Calculated properties

When PtNiAl3 (space group P3m1) is calculated with optB88-vdW, the D(E) averaged from about 0.2 eV below to about 0.2 eV above E_F is 0.208 states/eV per atom. We ran rSCAN on PdNi2 (space group Immm) and found that its D(E) averaged from about 0.2 eV below to about 0.2 eV above E_F is 1.339 states/eV per atom, its mean magnitude of the group velocity on the Fermi surface is 2.736 10⁵ m/s, its spin polarisation in the vicinity of the Fermi level is -79.25 % and its highest spin magnetic moment among all atomic sites is 0.853 μ_B.